Calculated properties

- YSc2AlN4 in P2/m, monoclinic, Ga-for-Al substitution (Ga(Al)), 1 out of 4: DFT-LDA substitution energy 1.97 eV